Simulation summary

HSE06 on r2SCAN geometries gives an In atom (neighbours O at 2.11, 2.12, 2.13 and 2.27 Å; nearest metal Zn at 3.04 Å; 2.05 Å from the defect) with the most spin in its sphere at an O vacancy (charge +1; the missing O was bonded to 1 In and 3 Zn; nearest metals Zn at 2.0 Å, In at 2.1 Å, Zn at 2.2 Å, Zn at 2.5 Å and Zn at 3.4 Å) in InGaZnO$_{4}$ in the amorphous phase (remark: not checked against measurements; a learned potential made the glass; it may ionize in a larger cell; this method's Ga and In couplings were 30 to 70% too small in two measured radicals; the isotropic part lacks core polarization; this form is never the stable one in HSE06) an isotropic ¹¹⁵In HFCC of 3059 MHz, a ¹¹⁵In hyperfine interaction along the principal axis of weakest coupling of 2996 MHz, a ¹¹⁵In A-tensor principal value (middle by absolute value) of 2999 MHz and a largest-magnitude eigenvalue of the In-115 hyperfine matrix of 3183 MHz. HISS gives interstitial C in wurtzite AlN (P63mc) (net spin 1 μB at charge +1 and 2 μB at charge 0) (remark: the spin is unsure; such values missed their lab check) a vertical photoluminescence energy for electron capture at charge +1 of 2.27 eV, a vertical optical transition energy for electron ionization at q = 0 of 4.54 eV, a vertical emission energy for radiative hole capture at charge state 0 of 2.07 eV and an E$_{abs}$ for hole photoemission to the valence band from q = +1 (vertical) of 4.35 eV. scalar-relativistic PBE0 gives an isolated pair of neutral Ar and W atoms (lowest electronic state found, classical scattering by the repulsive part of the potential, by centre-of-mass energy) (remark: not checked against measurements) a transport cross section at 100 eV of 4.30 Å², a transport cross section at 300 eV of 2.63 Å², a transport cross section at 1000 eV of 1.41 Å² and a transport cross section at 3000 eV of 0.725 Å². RPBE ΔSCF on r2SCAN+rVV10 geometries gives an Al atom (in CH3AlCl; bonded to C and Cl, and to Co and 2 Si of the surface) of reacted AlMe2Cl (split into CH3AlCl (on Co and Si) and CH3 (on Si)) on bare CoSi2(111), ending in a Si-Co-Si trilayer (coverage 0.91 per nm²) (remark: not checked against measurements; other products may be lower) an Al 2p3/2 binding energy shift relative to Al bonded to 2 C and Cl in gas-phase AlMe2Cl, with the work function of the adsorbate-free surface added of -2.10 eV. PBE0-D3(BJ) predicts that the gas-phase reaction SiCl3(NHiPr) → SiCl3(NH2) + propene (remark: not checked against measurements) has a ΔH(298 K) of reaction of 83.7 kJ mol⁻¹ and a ΔS of reaction at T = 298 K and p = 1 bar of 181 J/(mol K). r2SCAN+rVV10 gives HF adsorbed on F-terminated Si(100)-(2×1) with one F per dimer atom (molecular adsorption, coverage 0.85 nm⁻²) (remark: not checked against measurements) an adsorption energy (negative if bound) of -0.42 eV. rev-vdW-DF2 predicts that Al(CH$_{3}$)ClI adsorbed on the Al-terminated Al$_{3}$Ti(110) surface (remark: some starts fell apart, so it may be short-lived) has a nearest surface Ti distance from adsorbate Al of 2.78 Å, a minimum Al(ads)-Al(surf) bond distance of 2.96 Å, a nearest surface Al distance from adsorbate Cl of 2.34 Å, a nearest surface Al distance from adsorbate I of 2.71 Å, an intra-adsorbate Al–C bond length of 1.98 Å and an intra-adsorbate C–H bond length of 1.10 Å. HSE06+rVV10 on r2SCAN+rVV10 geometries gives Re/1T-PtSe$_{2}$ monolayer with one upper-face Se monovacancy (one Re atom, no substrate) (remark: the same calculation in r2SCAN+rVV10 missed its lab check; a second code binds it more weakly; a lower state that displaces an atom of the sheet isn't counted) a maximum binding energy over all sites, relative to the free atom (positive = bound) of 5.28 eV.